First-principles data

compound  system  method  remark  result
near-interfacial O_i defect in an a-HfO2/a-InGaZn4O7 stack  1.9 Å from interface 1 in a-HfO2, coordinated by 2 Hf and 1 O in the +2 charge state and by 4 Hf in the -2 charge state  HSE06  one site in one model; the glass itself may hold the carrier; not converged with the cell's size; this method missed its lab check  (+2/+1) charge transition level above the VBM of amorphous InGaZn4O7 0.85 eV; trap depth below the conduction band of amorphous InGaZn4O7, +2/+1 transition 1.63 eV; (+2/+1) charge transition level above the VBM of amorphous HfO2 0.61 eV; trap depth below the conduction band of amorphous HfO2, +2/+1 transition 4.95 eV
near-interface N_O plus H in an a-Al2O3/a-InGaZn4O7 stack  distance from interface 1 into the amorphous InGaZn4O7: 6.4 Å  r2SCAN  one site in one model; a metastable level in HSE06; the glass itself may hold the carrier; includes a wider rearrangement of the stack; the same calculation in HSE06 missed its lab check  (+2/+1) charge transition level above the VBM of amorphous InGaZn4O7 0.71 eV